Calculated properties

TPSS gives Mg3Sc2SiO8 (Cm) (remark: doubtful: it includes the strain energy of another functional's geometry) an E_f of -3.05 eV/atom.
r2SCAN+SOC gives a tin substitutional on gallium (SnGa) (site 1 of 3) in Ca2Ga4IrPd3 (C222) (sublattice concentration 1/12) (remark: doubtful: it includes the strain energy of another functional's geometry) a substitution energy of 0.32 eV.
r²SCAN gives the AgAuCl6Cs2 (100) surface (I4/mmm) (t_film = 7.2 Å) an electron affinity (EA) of 5.10 eV.
MACE-MPA-0 (machine-learned potential) predicts that a neutral gold self-interstitial (Au_i) in Ag5AuTe8 (I-4) (28-atom supercell, referenced to the pure elements) has an E_f of 0.21 eV.
GGA-PBEsol predicts that a neutral zirconium antisite on the scandium site (ZrSc) in Al5Sc2Zr (I4/mmm) (32 atoms/cell) (remark: doubtful: it relaxed to a cell whose proportions differ from the given one's by over 8%) has an electronic DOS in a window of about ±0.4 eV centered on the Fermi energy of 0.498 states/eV per atom.
r²SCAN predicts that Fe substituting for Al in TaCo2Al (Fm-3m) (1 in 8) has a substitution energy of 1.32 eV.
GGA-PBEsol gives a neutral selenium antisite on the lead site (SePb) (site 2 of 5) in Mg3Pb5S7Se (Cm) (48-atom supercell, referenced to the pure elements) an E_f of 2.06 eV.
r2SCAN+rVV10 gives Ba4LaRu3O12 (R-3m) (remark: not the ground state) an electronic DOS in a window of about ±0.4 eV centered on the Fermi energy of 0.257 states/eV per atom, a spin polarisation in the vicinity of the Fermi level of -89.85 % and a maximum atom-resolved spin moment of 1.163 Bohr magnetons.
HSE predicts that AgHfInS3 (Cmcm) has a calculated minimum direct band gap of 1.365 eV.
r2SCAN+rVV10 gives the (001) surface of Pb4CdS5 (I4/m) (5.9 Å film) an electron affinity (EA) of 2.70 eV.
GGA-PBEsol gives the Nb2Ru3Ti (110) surface (P4/mmm) (t_film = 8.6 Å) an E_surf of 2.54 J m-2.
r²SCAN predicts that a strontium substitutional on indium (SrIn) in pyrochlore Ge2In2O7 (sublattice concentration 1/8) has a net spin magnetic moment per cell of 1 Bohr magnetons and a maximum atom-resolved spin moment of 0.074 Bohr magnetons.